[HSE06 hybrid DFT] NbCoAl (space group I4mm), substitutional hafnium on the niobium site, substituted fraction x = 1/9 (remark: doubtful): energy of substitution = -0.06 eV
[DFT (PBEsol)] FeNi6Ge (space group P4/mmm), substitutional manganese on the iron site, substituted fraction x = 1/4: energy of substitution = -0.08 eV